DFT results

[HISS] hexagonal ScZnIn in P6_3mc, #186: theoretical E_gap = 0.0 eV
[PBEsol] Pt2NiCu3, (001) film, about 11 Å thick (on the ordered crystal's own axes), with Fe for the outermost Cu (remark: doubtful): electronic density of states near the Fermi level (within about 0.2 eV) = 0.953 states/eV per atom, near-EF spin polarization = -33.18 %
[PBEsol+DMFT] rhombohedral Ni2ZrSnO6 in R3, #146, neutral antisite zirconium on the nickel sublattice (site 1 of 2), 40-atom cell (remark: not the ground state): largest long-lived d-shell local moment in the paramagnetic state = 1.909 Bohr magnetons, largest instantaneous d-shell magnetic moment = 1.940 Bohr magnetons
[r2SCAN+SOC] orthorhombic La2Rh2Au in Cmmm, #65, (110) surface, 11.4 Å film: vacuum work function = 2.6 eV
[LDA] Mg4Sc3Ag in P4/mmm, (110) surface, 9.8 Å film: electronic density of states near the Fermi level (within about 0.2 eV) = 1.137 states/eV per atom
[rVV10] alpha-arsenic telluride in C2/m, #12, arsenic-site tungsten (6-fold site), 1 in 12: total spin magnetic moment of the cell = 2.999 Bohr magnetons, largest atomic spin magnetic moment = 1.645 Bohr magnetons
[N12] orthorhombic Ru3Rh2CoAl6 in Immm, #71, (001) surface, 12.5 Å film: vacuum work function = 4.5 eV
[PBEsol] Sc6NbO12 in R-3, neutral H interstitial, 38-atom cell, from the pure elements: defect formation energy = -2.2 eV